Simulation summary

We ran r2SCAN meta-GGA on a neutral O-site vacancy in ordered Hf0.875Zr0.125O2 (P1) (Wyckoff 1a, (x, y, z) = (0.68, 0.43, 0.3), O-rich chemical potentials) and found that its formation energy is 6.49 eV.

We ran r2SCAN meta-GGA on a neutral Zr vacancy in Zr2Al4C5 (R-3m) (Zr-rich) and found that its formation energy is 7.97 eV.

When a neutral Cl vacancy in CuGaCl4 (P-42c) (Cl-rich) is calculated with r2SCAN meta-GGA, the formation energy is 3.06 eV.

We ran r2SCAN meta-GGA on a neutral Cu vacancy in Cu2HgSiS4 (Pmn21) (Cu-rich) and found that its formation energy is 0.50 eV.

When a neutral Hf-site vacancy in Hf2 Ni12 P7 (P-6) (Wyckoff position 1d (1/3, 2/3, 0.5), Hf-rich conditions) is calculated with r2SCAN meta-GGA, the formation energy is 2.59 eV.

We ran r2SCAN+rVV10 on a neutral Al vacancy in AuAl5Te8 (P-42m) (site 1b at 0.5 0.5 0.5, Al-rich) and found that its formation energy is 1.58 eV.

We ran r2SCAN+rVV10 on a neutral Cd vacancy in CdZnTe2 (P-4m2) (Cd-rich) and found that its formation energy is 2.56 eV.

We ran r2SCAN meta-GGA on a neutral Ag-site vacancy in Ag2 Ba2 Ni1 O2 Se2 (I4/mmm) (Ag-rich) and found that its formation energy is 0.59 eV.